Simulation summary

We ran PBE on monoclinic Hf2Nb4B2C3 (C2, No. 5) and found that its E_f is -0.7 eV atom⁻¹.
We ran r2SCAN on an O atom occupying a C lattice site (O_C) (site 3 of 3) in rhombohedral Hf8C5 (hafnium carbide) (R-3m, No. 166) (1 out of 10) and found that its substitution energy is -3.6 eV.
When a neutral Mo vacancy in HfMoSe3Te (P3m1) (24-atom cell) is calculated with rev-vdW-DF2, the average outward movement of the atoms coordinating the defect site is 0.037 Å and the largest displacement of a host atom is 0.072 Å.
When rhombohedral Li2TaNbO6 (lithium tantalum niobium oxide) (R-3, No. 148) is calculated with PBEsol (remark: without LO-TO splitting), the highest Γ-point phonon frequency is 890 cm-1.
We ran LDA+U on a Cu atom occupying a Ca lattice site (Cu_Ca) (6-fold site) in trigonal Ca2AsCl (P3m1, No. 156) (+1.5% biaxial strain in the (0001) plane (indexed on the ordered cell), 1 in 18) (remark: doubtful) and found that its M_tot per cell is 0.991 μ_B.
We ran r2SCAN on a neutral Cr antisite on the Nb site (Cr_Nb) in cubic Laves phase NbCr2 (supercell of 24 atoms) and found that its electronic density of states near the Fermi level (within about 0.4 eV) is 0.892 states/eV per atom, its spin polarisation of the electronic states near the Fermi level is 15.46 %, its M_tot per cell is 3.752 μ_B and its highest spin magnetic moment among all atomic sites is 2.870 μ_B.
When the (001) face of monoclinic CuZnS4 (copper zinc sulfide) (P2_1/c, No. 14) (slab thickness = 8.9 Å) is calculated with PBE, the mean NN distance is 2.188 Å, the slab thickness between the outermost nuclei is 7.337 Å and the minimum nearest-neighbour distance is 2.060 Å.
Measurements on the (0001) surface of Ru (P63/mmc) find a work function of 5.52 eV (single crystal, (0001) face, photoemission). When the (0001) face of hexagonal close-packed ruthenium (slab thickness = 6.4 Å) is calculated with AM05, the work function Φ is 5.0 eV.
We ran RPBE on a (110) film of ScAg (about 10 Å thick) and found that its electronic density of states near the Fermi level (within about 0.2 eV) is 1.087 states/eV per atom.
We ran HSE06@PBE on the (001) face of monoclinic YGaO3 (yttrium gallium oxide) (C2/m, No. 12) (slab thickness = 12.0 Å) and found that its electron affinity (EA) is 4.3 eV.
When a neutral Nb vacancy (12-fold site) in Nb5Se4 (I4/m) (27-atom cell) is calculated with PBEsol, the electronic density of states near the Fermi level (within about 0.4 eV) is 0.556 states/eV per atom.
When a neutral Ge antisite on the Si site (Ge_Si) (site 2 of 2) in trigonal Pd6GeSi2 (P3, No. 143) (supercell of 27 atoms) is calculated with PBE, the average outward movement of the atoms coordinating the defect site is 0.041 Å and the largest displacement of a host atom is 0.061 Å.
When TaGeSi (Fdd2) is calculated with PBE, the electronic density of states near the Fermi level (within about 0.2 eV) is 0.345 states/eV per atom.
We ran r²SCAN+D4 on monoclinic Ga2Al2SiO8 (C2/m, No. 12) and found that its E_f is -2.7 eV atom⁻¹.
We ran r2SCAN on tetragonal Ni-In compound NiIn2 (I4/mcm, No. 140) and found that its electronic density of states near the Fermi level (within about 0.4 eV) is 0.458 states/eV per atom.
When the (010) face of orthorhombic LiBC5 (Amm2, No. 38) (slab thickness = 7.6 Å) is calculated with PBEsol+D3, the electron affinity (EA) is 4.5 eV.
When tetragonal Zr2SnGeO8 (I-42m, No. 121) is calculated with PBEsol0 (remark: doubtful: it includes the strain energy of another functional's geometry), the alloy formation enthalpy from the I-42m parent compounds Zr3GeO8 and Sn3GeO8 is 27.52 meV/atom.
When the (11-20) face of rhombohedral Tl2ClBr (R-3m, No. 166) (slab thickness = 6.8 Å) is calculated with PET-MAD-S 1.6 (machine-learned potential), the γ_surf is 0.2 J/m2.
We ran r2SCAN on tetragonal BaSrCa2Ti4O12 (I4/mmm, No. 139) (remark: doubtful: the cell and its end members may not have kept one structure) and found that its alloy formation enthalpy from the P4/mmm parent compounds BaCaTi2O6 and SrCaTi2O6 is 2.542 meV/atom.
We ran MACE-MPA-0 (machine-learned potential) on the (100) face of tetragonal zirconium titanate (I-4m2, No. 119) (slab thickness = 5.8 Å) and found that its γ_surf is 0.6 J/m2.
We ran PET-OMat-S (machine-learned potential) on BiSeCl (Pnma) and found that its E_f is -0.8 eV atom⁻¹.
When rhombohedral GaAlAsSb (R3m, No. 160) is calculated with SevenNet-0 (machine-learned potential), the modulus of rigidity (Hill average) is 20.16 GPa, the Young's modulus (Voigt–Reuss–Hill average) is 53.19 GPa, the C11 is 75.45 GPa, the C12 is 34.95 GPa, the C13 is 33.63 GPa and the C33 is 87.37 GPa.
When the (100) face of tetragonal Na-Ga compound NaGa4 (I4/mmm, No. 139) (slab thickness = 4.2 Å) is calculated with PBEsol, the work function Φ is 3.7 eV.
We ran PBE on the (10-10) face of trigonal HfTa2C3 (hafnium tantalum carbide) (P-3m1, No. 164) (slab thickness = 5.5 Å) and found that its γ_surf is 3.9 J/m2.
When a sheet of Zr2Ti2Te5Se3 is calculated with revPBE (remark: doubtful), the work function Φ is 4.8 eV.
When a neutral Mo vacancy (V_Mo) (site 1 of 2) in monoclinic molybdenum ditelluride (P2_1/m, No. 11) (Mo-rich limit, 24-atom supercell) is calculated with PET-OMat-S (machine-learned potential) (remark: doubtful: it includes the strain energy of another functional's geometry), the E_form is 2.2 eV.
We ran LDA on trigonal Sn3SiGe4 (P3m1, No. 156) and found that its calculated E_LUMO − E_HOMO is 0.000 eV.
When trigonal Pt-Ni-Cu-Al compound PtNiCuAl2 (P3m1, No. 156) is calculated with SevenNet-0 (machine-learned potential) (remark: without LO-TO splitting), the highest Γ-point phonon frequency is 330 cm-1.
When the (010) face of orthorhombic Ni2AlAs (nickel aluminum arsenide) (Pmc2_1, No. 26) (slab thickness = 5.6 Å) is calculated with PBE, the work function Φ is 4.6 eV.
We ran LDA on a neutral Hf vacancy (V_Hf) in monoclinic hafnium germanate (C2/c, No. 15) (supercell of 24 atoms) and found that its calculated width of the largest electronic gap close to EF is 3.318 eV and its calculated E_LUMO − E_HOMO is 3.318 eV.
We ran r2SCAN on the (001) surface of GaCl2 (Pnna) (14.2 Å film) and found that its γ_surf is 0.1 J/m2.
When the (10-10) surface of NaBaBi (P-62m) (22.3 Å film) is calculated with HSE06@PBE, the valence band maximum below the vacuum level is 3.0 eV.